Computed values

Formula	Case	Theory	Lower limit of the electrochemical stability window vs. Ca [V]	Theoretical Ca capacity of the first reduction plateau [mAh/g]	Oxidation potential vs. Ca metal [V]	First-step Ca extraction capacity [mAh/g]
Ruddlesden-Popper Ru2Ca3O7	metal: Ca	r²SCAN	2.23	494	2.57	74